First-principles data

- cubic Nb3W intermetallic (space group Fm-3m), (211) surface: r2SCAN+rVV10 E_surf 3.15 J m⁻²
- Lu2NiIn2Sn4 (space group Cmmm), (010) surface, no spin: PBEsol E_surf 0.89 J m⁻²
- tetragonal Ti8CN4 (space group P-4m2): PBEsol total magnetic moment per atom 0.00 μB/atom
- rhombohedral lanthanum aluminum ruthenium oxide (La2AlRuO6) (space group R-3): r²SCAN density 7.10 g/cc, E_coh per atom 6.45 eV per atom
- orthorhombic nickel silicide (Ni3Si4) (space group Pnma): r²SCAN compression modulus 161 GPa
- orthorhombic Co3Pd5 intermetallic (space group Cmmm): r²SCAN V/N 13.7 A^3/atom
- Y7CdZr8N16 (space group P-1): r²SCAN shear modulus G 147 GPa, Young modulus 358 GPa
- tetragonal CaSO4 (space group I41/amd): r²SCAN calculated bandgap energy 6.79 eV
- orthorhombic yttrium bismuth ruthenium oxide (YBiRu2O7) (space group Imma), (101) surface, slab: large: RPBE (remark: relaxed again into space group I2_12_12_1) H adsorption energy (RPBE) -1.184 eV
- cubic manganese rhodium oxide (MnRh2O4) (space group Fd-3m): HSE06 calculated smallest direct gap 2.72 eV
- rhombohedral rubidium manganese selenide (RbMn4Se8) (space group R-3m): r²SCAN V/N 29.6 A^3/atom
- cubic DyCuIn intermetallic (space group F-43m): r²SCAN E_f -0.40 eV per atom
- Fe5Co4 (space group I4/mmm), (110) surface: r²SCAN work function φ 4.90 eV
- orthorhombic perovskite ScCrO3, (121) surface: HSE06, as a correction to r2SCAN+U+rVV10 HSE06 ionization potential 7.07 eV, electron affinity χ calculated with HSE06 2.73 eV
- tetragonal silver zinc indium telluride (AgZn2InTe4) (space group I-42m): the study of doping limits (r2SCAN, against HSE06's band edges) n-type doping limit (E_CBM − EF) 0.391 eV, p-type pinning energy relative to the VBM 0.22 eV
- magnesiochromite (MgCr2O4): r2SCAN+U+rVV10 total magnetic moment per atom 0.00 μB/atom